crystal	symmetry	method	remark	formation energy per atom [eV/atom]
CdHg₂Se₃	Cmc2₁	LAK	-	-0.3
Cd₂Hg₂ZnS₅	Cm	r2SCAN+SOC	doubtful: it includes the strain energy of another functional's geometry	-0.6
Ag₃PTe₄	Pmn2₁	SOGGA	doubtful: it includes the strain energy of another functional's geometry	0.1
Zr₃Ni₄Si₂Ge₂	Cm	MACE-MPA-0 (machine-learned potential)	-	-0.8
Y5PdCu4	P4/mmm	GGA-PBEsol	-	-0.4
La₆IrRhO₁₄	C2/m	N12	doubtful	-2.6
ordered Ga₂S₁.₅Te₁.₅	Cm	HSE06+D3(BJ)	doubtful: it includes the strain energy of another functional's geometry	-0.5
RbK3Cl8	P1	r²SCAN	doubtful: it includes the strain energy of another functional's geometry	-1.5
HfTaNb₂S₈	C2/m	r2SCAN+D3(BJ)	-	-1.4
Cd₂Hg₂Mg₅ZnSe₁₀	Pm	GGA-PBEsol	-	-0.8
Cd₂Zn₃SSe₄	C2	GGA-PBEsol	-	-0.6
BaRu₂O₆	Pbam	mBEEF	doubtful: it includes the strain energy of another functional's geometry	-1.6
NbPtCu₃Ni	R3m	GGA-PBEsol	-	-0.2
Fe₃Ru₅Co₂Ni₄	Amm2	PET-OMat-S (machine-learned potential)	-	0.1
Ga₅AsNSb₃	Cm	BEEF-vdW	doubtful: it includes the strain energy of another functional's geometry	-0.1
ordered Hf₀.₅Ti₀.₅Br₃	P-31m	MS-PBEl	doubtful: it includes the strain energy of another functional's geometry	-1.3
Au₅Ag₂Cu	I4/mmm	GGA-PBEsol	-	0.0
Ta₂Nb₃Te₄	Cm	MACE-MPA-0 (machine-learned potential)	-	-0.3
Ru₃Cu₂Al₅	P2/m	PET-OMat-S (machine-learned potential)	-	-0.6
Ti8HfVGe6	I-42m	PET-OMat-S (machine-learned potential)	-	-0.6
SrCaIn₂Al₂Te₄Se₄	P2	PET-MAD-S 1.6+D3(BJ) (machine-learned potential)	-	-1.1
Co₅Al	P-62m	r²SCAN	doubtful	-0.1
BaIrP	Cmce	r2SCAN+SOC	doubtful: it includes the strain energy of another functional's geometry	-1.1
ZrNbIr10	C2/m	GGA-PBEsol	-	-0.4